Simulation summary

Q: What does transition-state theory on rev-vdW-DF2//r2SCAN+rVV10 give for the reaction Ru(EtCp)(NC4H4) → Ru(EtCp)* + NC4H4* (Ru(EtCp)(NC4H4) = (ethylcyclopentadienyl)(pyrrolyl)ruthenium) at a full inhibitor layer of acetic acid (bound by AcOH → C2H3O2* + ½ H2; 5.6 per nm²) on bare TiN(100) (1.78 nm² cell, gas at 10 Pa) (remark: not checked against measurements; a surface atom is drawn up, over an unknown barrier; from a constrained structure, not a true saddle; its electronic state is in doubt; the final products' energy is unknown; the inhibitors move aside, over an unknown barrier; with estimated vibrations)?
A: The log10 of the net rate per site in s⁻¹ at 150 °C, ignoring competing reactions is -69.1, the log10 of the net rate per site in s⁻¹ at 250 °C, ignoring competing reactions is -56.2 and the log10 of the net rate per site in s⁻¹ at 350 °C, ignoring competing reactions is -47.3.

Task: estimate the ωB97M-V//r2SCAN+rVV10 result for the reaction [C2H2N3]* + HfCp(NMe2)3 → NMe2* + [C2H2N3]Hf(C5H5)(NMe2)2* (HfCp(NMe2)3 = (cyclopentadienyl)tris(dimethylamido)hafnium) at a full inhibitor layer of 1,2,4-triazole (bound by triazole + OH* → C2H2N3* + H2O; 4.2 per nm²), less one molecule per cell, on OH-terminated amorphous HfO2 (6.7 OH nm⁻²) (1.19 nm² periodic slab model) (remark: not checked against measurements; an unconfirmed saddle; one patch of a glass that a learned potential made).
Answer: ΔE‡ relative to the separated reactants 0.29 eV and Ea from the adsorbed state 1.38 eV

Task: estimate the optB88-vdW//r2SCAN+rVV10 result for an inhibitor layer of aniline (bound by aniline → C6H6N* + ½ H2) on (110) face of tungsten with a half monolayer of atomic oxygen adsorbed in threefold hollow positions (2×1 periodicity) (1.70 nm² periodic slab model) (remark: r2SCAN+rVV10 missed its lab check on layers' densities and losses).
Answer: ΔE_rxn per added molecule, 0 → 0.6 nm⁻² -1.26 eV

Task: estimate the transition-state theory on rev-vdW-DF2//r2SCAN+rVV10 result for H2O adsorbed on a full inhibitor layer of (dimethylamino)dimethyl(octyl)silane (bound by SiMe2(nOct)(NMe2) + H* → SiC10H23* + C2H7N; 2.8 per nm²) on OH-terminated amorphous SiO2 (4.1 OH nm⁻²) (1.45 nm² periodic slab model) (remark: r2SCAN+rVV10 missed its lab check on layers' densities and losses; one patch of a glass that a learned potential made; the reference surface relaxed to a lower form; the slab has a lower form).
Answer: Arrhenius activation energy for molecular desorption (250 °C) 0.21 eV, log10 of the rate constant for non-dissociative desorption in s⁻¹ at 150 °C 12.4 and log10 of the rate constant for non-dissociative desorption in s⁻¹ at 250 °C 12.9